defect complex of an oxygen vacancy and an added hydrogen atom near the a-SiO2/a-InGaZnO4 heterointerface (model 2) (0.5 angstroms inside the InGaZnO4 (amorphous) from interface 1) was studied in HSE06 hybrid DFT (remark: one site in one model; includes a wider rearrangement of the stack; a lower structure may be missing; not checked against measurements), where its binding energy with respect to atomic H (positive = exothermic binding) at E_F = E_C of amorphous InGaZnO4 equals 2.90 eV.
Al replacing Ga, plus added H, near the interface of an amorphous Al2O3 layer on amorphous InGaZnO4 (0.4 angstroms inside the InGaZnO4 (amorphous) from interface 1) was studied in HISS (remark: one site in one model; not checked against measurements), where its detachment energy of hydrogen as a free atom when the Fermi level lies at the valence band edge of amorphous InGaZnO4 equals 6.54 eV, its energy released on binding a free H atom, with the Fermi level at mid-gap of amorphous InGaZnO4 equals 4.76 eV and its binding energy with respect to atomic H (positive = exothermic binding) at E_F = E_C of amorphous InGaZnO4 equals 2.98 eV.